Within HSE06 ΔSCF on r2SCAN+rVV10 geometries, a Br atom (in AlBr; bonded to Al) of the adsorbed product of the step O-H* + O-AlBr2* → (O)2AlBr* + HBr (earlier: AlBr3 monomer binds at O-H and loses Br as HBr) on hydroxylated alpha-phase Al2O3 (0001) with 15.3 × 10¹⁴ bridging OH groups per cm² (surface concentration Γ = 0.73 nm⁻²) (remark: not checked against measurements; the product may have lower forms) is found to have a Br 3d5/2 BE shift (reference: Br attached to Al in AlBr3 vapor) of -3.21 eV. Within PBEsol ΔSCF on r2SCAN+rVV10 geometries, a Br atom (bonded to Ti of the surface; one of 2 alike) of reacted SiBr4 (split into Br2Si (on Si and Ti) and 2 × Br (on Ti)) on bare C54-TiSi2(001) (coverage 0.64 per nm²) (remark: not checked against measurements; the thin slab distorts; the surface is metastable, as it has a lower form; other products may be lower) is found to have a ΔBE(Br 3d5/2) vs. Br bonded to Si in SiBr4(g) (adsorbate-free surface work function Φ added) of -4.26 eV. Within r2SCAN ΔSCF on r2SCAN+rVV10 geometries, a Br atom (bonded to Si, and to Hf of the surface) of intact adsorbed SiBr4 on non-crystalline HfO2 carrying 6.7 OH per nm² of surface (surface concentration Γ = 0.84 nm⁻²) (remark: not checked against measurements; one small patch, and a learned potential made the glass; at best metastable, as a reacted form is lower) is found to have a Br 3d5/2 BE shift (reference: Br attached to Si in SiBr4 vapor) of -3.36 eV, a ΔBE_initial(Br 3d5/2) vs. Br bonded to Si in SiBr4(g) of -2.03 eV and a Br 3d5/2 BE shift due to final-state effects, referenced to Br bound to Si in SiBr4 vapor of -1.33 eV. A Br atom (bonded to Ge of the surface; one of 2 alike) of reacted Br2 (split into 2 × Br (on Ge)) on bare Ge(100), with buckled dimers (p(2×2)) (coverage 0.78 per nm²) was studied in HSE06 ΔSCF on r2SCAN+rVV10 geometries (remark: not checked against measurements; other products may be lower), where its chemical shift ΔEb of the bromine 3d5/2 binding energy relative to bromine bonded to bromine in Br2 vapour equals -4.11 eV.